First-principles data

* BaAu2SnSb (barium gold tin antimonide) (space group I-4m2, tetragonal): r²SCAN+rVV10 elastic constant (C11) 97.0 GPa, elastic constant (C12) 49.0 GPa, elastic constant (C13) 62.6 GPa, elastic constant (C33) 82.9 GPa, elastic constant (C44) 23.6 GPa, elastic constant (C66) 29.2 GPa
* alpha-MnB2O4: r²SCAN+U elastic constant (C11) 231 GPa, elastic constant (C12) 73.3 GPa, elastic constant (C13) 141 GPa, elastic constant (C22) 353 GPa, elastic constant (C23) 129 GPa, elastic constant (C33) 383 GPa
* SnAs4Te7 (space group P-3m1, trigonal): r²SCAN+rVV10 elastic constant (C11) 94.3 GPa, elastic constant (C12) 22.5 GPa, elastic constant (C13) 23.6 GPa, elastic constant (C33) 35.6 GPa, elastic constant (C44) 27.8 GPa, elastic constant (C14) 14.4 GPa
* HfZrTiNi4As4 (space group Pm, monoclinic): r2SCAN elastic constant (C11) 226 GPa, elastic constant (C12) 102 GPa, elastic constant (C13) 94.2 GPa, elastic constant (C22) 232 GPa, elastic constant (C23) 107 GPa, elastic constant (C33) 272 GPa
* Y8BiSb5 (yttrium bismuth antimonide) (space group I-4, tetragonal): r²SCAN+rVV10 elastic constant (C11) 132 GPa, elastic constant (C12) 37.4 GPa, elastic constant (C13) 36.6 GPa, elastic constant (C33) 133 GPa, elastic constant (C44) 28.9 GPa, elastic constant (C66) 28.1 GPa
* La-Ag-Zn compound La2Ag3Zn (space group Pmm2, orthorhombic): r2SCAN elastic constant (C11) 54.4 GPa, elastic constant (C12) 43.4 GPa, elastic constant (C13) 47.3 GPa, elastic constant (C22) 110 GPa, elastic constant (C23) 66.8 GPa, elastic constant (C33) 108 GPa
* MgMnAu2O6 (magnesium manganese gold oxide) (space group C2/c, monoclinic): r²SCAN+U elastic constant (C46) -13.2 GPa
* SrLa3MgAlO8 (space group Amm2, orthorhombic): r2SCAN elastic constant (C11) 274 GPa, elastic constant (C12) 79.5 GPa, elastic constant (C13) 110 GPa, elastic constant (C22) 265 GPa, elastic constant (C23) 101 GPa, elastic constant (C33) 262 GPa
* La6P3SeS2 (space group C2/m): r²SCAN+rVV10 elastic constant (C44) 79.8 GPa, elastic constant (C55) 37.7 GPa, elastic constant (C66) 33.4 GPa, elastic constant (C15) 22.3 GPa, elastic constant (C25) -11.3 GPa, elastic constant (C35) -8.2 GPa
* MgSn2Se4 (magnesium tin selenide) (space group C2/m, monoclinic): r²SCAN+rVV10 elastic constant (C44) 29.9 GPa, elastic constant (C55) 32.3 GPa, elastic constant (C66) 29.8 GPa, elastic constant (C15) -10.3 GPa, elastic constant (C25) 4.4 GPa, elastic constant (C35) -2.5 GPa
* Y-Ti-Sn compound YTi6Sn4 (space group R-3m, rhombohedral): r2SCAN elastic constant (C11) 182 GPa, elastic constant (C12) 52.0 GPa, elastic constant (C13) 54.3 GPa, elastic constant (C33) 228 GPa, elastic constant (C44) 40.9 GPa, elastic constant (C14) -13.6 GPa
* Ba-Mg-Ga compound BaMg3Ga2 (space group Immm, orthorhombic): r2SCAN elastic constant (C44) 7.6 GPa, elastic constant (C55) 22.8 GPa, elastic constant (C66) 37.6 GPa
* C10H24N2O2 (space group P21, monoclinic): r²SCAN+rVV10 elastic constant (C11) 24.0 GPa, elastic constant (C12) 10.3 GPa, elastic constant (C13) 11.6 GPa, elastic constant (C22) 14.1 GPa, elastic constant (C23) 9.0 GPa, elastic constant (C33) 24.5 GPa
* V2WBr12 (vanadium tungsten bromide) (space group C2/m, monoclinic): r²SCAN+U+rVV10 elastic constant (C46) 1.1 GPa
* La-Pt-Ga compound La2PtGa (space group P21/m, monoclinic): r2SCAN elastic constant (C11) 79.9 GPa, elastic constant (C12) 52.2 GPa, elastic constant (C13) 50.5 GPa, elastic constant (C22) 95.2 GPa, elastic constant (C23) 68.9 GPa, elastic constant (C33) 80.2 GPa
* MgZr3NiIr2Al2 (space group Amm2, orthorhombic): r2SCAN elastic constant (C11) 179 GPa, elastic constant (C12) 138 GPa, elastic constant (C13) 128 GPa, elastic constant (C22) 212 GPa, elastic constant (C23) 90.9 GPa, elastic constant (C33) 230 GPa
* Ba2BiPdO6 (barium bismuth palladium oxide) (space group C2/m, monoclinic): r2SCAN elastic constant (C46) 8.3 GPa
* La-Y-Pt compound LaY2Pt9 (space group R-3m, rhombohedral): r2SCAN elastic constant (C11) 288 GPa, elastic constant (C12) 147 GPa, elastic constant (C13) 125 GPa, elastic constant (C33) 299 GPa, elastic constant (C44) 49.8 GPa, elastic constant (C14) 13.2 GPa
* Y6PtAs2Se3 (space group C2/m, monoclinic): r2SCAN elastic constant (C46) -8.5 GPa
* Y5AuAl4 (space group P4/mmm): r2SCAN elastic constant (C11) 93.8 GPa, elastic constant (C12) 61.3 GPa, elastic constant (C13) 58.5 GPa, elastic constant (C33) 90.7 GPa, elastic constant (C44) 58.6 GPa, elastic constant (C66) 59.8 GPa
* AuInP2 (gold indium phosphide) (space group C2/m, monoclinic): r2SCAN elastic constant (C11) 235 GPa, elastic constant (C12) 23.2 GPa, elastic constant (C13) 36.9 GPa, elastic constant (C22) 140 GPa, elastic constant (C23) 38.7 GPa, elastic constant (C33) 75.3 GPa
* MgAl2Se2S2 (space group R-3m, rhombohedral): r²SCAN+rVV10 elastic constant (C11) 104 GPa, elastic constant (C12) 35.9 GPa, elastic constant (C13) 12.5 GPa, elastic constant (C33) 47.7 GPa, elastic constant (C44) 11.4 GPa, elastic constant (C14) -1.5 GPa
* C10H6N2O4 (space group P-1, triclinic): r²SCAN+rVV10 elastic constant (C45) 2.6 GPa, elastic constant (C46) -1.5 GPa, elastic constant (C56) 1.5 GPa
* Cr2WF8 (chromium tungsten fluoride) (space group P-1, triclinic): r²SCAN+U elastic constant (C24) 0.6 GPa, elastic constant (C25) 4.3 GPa, elastic constant (C26) 0.7 GPa, elastic constant (C34) -27.9 GPa, elastic constant (C35) 3.2 GPa, elastic constant (C36) 0.1 GPa
* ZnV4(PO4)6 (space group P-1): r²SCAN+U elastic constant (C45) -7.7 GPa, elastic constant (C46) 0.9 GPa, elastic constant (C56) -1.7 GPa
* C23H27BrO4 (space group P1, triclinic): r²SCAN+rVV10 elastic constant (C45) 0.3 GPa, elastic constant (C46) 4.7 GPa, elastic constant (C56) 1.3 GPa
* Sr2MnRh4Sn3 (space group P-4m2): r2SCAN elastic constant (C11) 137 GPa, elastic constant (C12) 68.9 GPa, elastic constant (C13) 85.6 GPa, elastic constant (C33) 136 GPa, elastic constant (C44) 34.6 GPa, elastic constant (C66) 39.2 GPa
* Cu2InAlSe3S (space group P1, triclinic): r2SCAN elastic constant (C11) 91.5 GPa, elastic constant (C12) 56.6 GPa, elastic constant (C13) 58.4 GPa, elastic constant (C22) 92.6 GPa, elastic constant (C23) 58.4 GPa, elastic constant (C33) 92.7 GPa
* Ba3SrTe2O9 (space group P-3m1, trigonal): r2SCAN elastic constant (C11) 183 GPa, elastic constant (C12) 75.5 GPa, elastic constant (C13) 73.3 GPa, elastic constant (C33) 138 GPa, elastic constant (C44) 70.7 GPa, elastic constant (C14) -18.1 GPa
* BaAu(SeO3)2 (space group C2/c, monoclinic): r2SCAN elastic constant (C46) -6.8 GPa
* Rb2Sc2As2O (space group I4/mmm, tetragonal): r²SCAN+rVV10 elastic constant (C11) 116 GPa, elastic constant (C12) 50.6 GPa, elastic constant (C13) 12.5 GPa, elastic constant (C33) 45.3 GPa, elastic constant (C44) 12.0 GPa, elastic constant (C66) 73.5 GPa
* Sr-Mg-Au compound Sr8MgAu2 (space group C2/m, monoclinic): r2SCAN (remark: elastically unstable) elastic constant (C44) 6.1 GPa, elastic constant (C55) 13.7 GPa, elastic constant (C66) -1.2 GPa, elastic constant (C15) -0.9 GPa, elastic constant (C25) -1.6 GPa, elastic constant (C35) 1.0 GPa